DFT results

According to PBEsol, orthorhombic HgCd2S2Se(010) surface (Imm2) (t_film = 6.3 Å) has a specific surface energy of 0.36 J m⁻².
At the HISS+SOC level, trigonal PdRh2(0001) surface (P-3m1) (t_film = 6.6 Å) (remark: doubtful: it includes the strain energy of another functional's geometry) shows a specific surface energy of 2.46 J m⁻².
At the PBEsol level, orthorhombic ZnCu6Pt5(001) surface (Immm) (t_film = 5.7 Å) shows a specific surface energy of 2.07 J m⁻².
At the HSE06 level, tetragonal ZnZrSc4(110) surface (P4/mmm) (t_film = 9.1 Å) (remark: doubtful: it includes the strain energy of another functional's geometry) shows a specific surface energy of 1.25 J m⁻².
At the PBEsol level, the (001) surface of pyrite PdN2 (Pa-3) (4.8 Å film) (remark: doubtful: the cells may differ in a second way, such as a distortion that only some of them made, so their differences needn't come from the stated change) shows a specific surface energy of -0.19 J m⁻².
According to PBEsol, the (100) surface of CdHgSSe (Pmn21) (8.5 Å film) has a specific surface energy of 0.24 J m⁻².
According to AM05, Cu3Au-type Cu3Pt(111) surface (t_film = 8.5 Å) has a specific surface energy of 1.99 J m⁻².
At the HSE06 level, tetragonal FeRu2Nb(110) surface (P4/mmm) (t_film = 4.4 Å) (remark: doubtful: it includes the strain energy of another functional's geometry) shows a specific surface energy of 2.54 J m⁻².
At the WC level, the (10-10) surface of Ru2RhAl3 (P-3m1) (14.6 Å film) (remark: doubtful: it includes the strain energy of another functional's geometry) shows a specific surface energy of 3.00 J m⁻².
At the rigid-ion Morse (force field) level, trigonal Ca2SrO3(10-10) surface (P-3m1) (t_film = 12.0 Å) shows a specific surface energy of 2.04 J m⁻².
According to SevenNet-l3i5 (machine-learned potential), the (10-10) surface of Hf2NbC3 (P-3m1) (5.6 Å film) has a specific surface energy of 3.47 J m⁻².
At the r2SCAN level, the (110) surface of ScIrBi (F-43m) (4.5 Å film) shows a specific surface energy of 1.09 J m⁻².
At the PBEsol+D3(BJ) level, rhombohedral ZnCaSbH(11-20) surface (R3m) (t_film = 8.6 Å) (remark: doubtful: it includes the strain energy of another functional's geometry) shows a specific surface energy of 0.80 J m⁻².
At the r2SCAN+SOC level, monoclinic Al8CuRh2(010) surface (C2/m) (t_film = 20.4 Å) shows a specific surface energy of 1.13 J m⁻².
At the PBEsol level, orthorhombic Co3Ru2(110) surface (Immm) (t_film = 8.4 Å) shows a specific surface energy of 2.54 J m⁻².
At the r2SCAN level, tetragonal Ni7TaAs2(100) surface (I4/mmm) (t_film = 5.5 Å) shows a specific surface energy of 1.86 J m⁻².
At the r2SCAN level, the (110) surface of Ti3MoNi2 (P4/mmm) (4.4 Å film) shows a specific surface energy of 2.06 J m⁻².
At the r2SCAN level, monoclinic In3Pd2Sr2(001) surface (C2/m) (t_film = 20.9 Å) shows a specific surface energy of 0.86 J m⁻².
According to PBEsol, hexagonal Sn2Ta(0001) surface (P6_222) (t_film = 9.8 Å) has a specific surface energy of 1.43 J m⁻².
According to PET-OMat-S (machine-learned potential), tetragonal NbGeAs(100) surface (P4/nmm) (t_film = 10.7 Å) has a specific surface energy of 1.44 J m⁻².
At the PET-OMAD-S (machine-learned potential) level, the (11-20) surface of VWTaC3 (P3m1) (4.6 Å film) shows a specific surface energy of 3.10 J m⁻².
At the LDA level, tetragonal TiYGe(100) surface (I4/mmm) (t_film = 8.0 Å) (remark: doubtful: it includes the strain energy of another functional's geometry) shows a specific surface energy of 1.84 J m⁻².
At the LDA level, triclinic CsHS2O7(001) surface (P-1) (t_film = 8.6 Å) (remark: doubtful: it includes the strain energy of another functional's geometry) shows a specific surface energy of 0.22 J m⁻².
According to vdW-DF2, orthorhombic Al2InNP2(100) surface (Imm2) (t_film = 3.8 Å) (remark: doubtful: it includes the strain energy of another functional's geometry) has a specific surface energy of 0.72 J m⁻².
According to PBEsol, tetragonal RhY2Si2(100) surface (P4/mbm) (t_film = 6.5 Å) has a specific surface energy of 1.67 J m⁻².
According to PBEsol, the (101) surface of AuGaSe2 (P42/m) (13.2 Å film) has a specific surface energy of 0.27 J m⁻².
According to HSE06, tetragonal CuZrGeAs(100) surface (P4/nmm) (t_film = 7.4 Å) (remark: doubtful: it includes the strain energy of another functional's geometry) has a specific surface energy of 1.65 J m⁻².
At the HSE06 level, tetragonal Mo4Nb5(101) surface (I4/mmm) (t_film = 12.1 Å) (remark: doubtful: it includes the strain energy of another functional's geometry) shows a specific surface energy of 3.04 J m⁻².
At the PBEsol level, the (101) surface of CoIn2 (I4/mcm) (4.2 Å film) (remark: doubtful: the cells may differ in a second way, such as a distortion that only some of them made, so their differences needn't come from the stated change) shows a specific surface energy of 0.99 J m⁻².
At the r2SCAN level, the (100) surface of Ba2CdBi2 (Cmc21) (7.5 Å film) shows a specific surface energy of 0.64 J m⁻².
At the PBEsol level, tetragonal Pd3Sc2Y(110) surface (P4/mmm) (t_film = 4.7 Å) shows a specific surface energy of 1.18 J m⁻².
According to PET-OMat-S (machine-learned potential), tetragonal Cr2GdSi2(100) surface (I4/mmm) (t_film = 7.6 Å) has a specific surface energy of 1.99 J m⁻².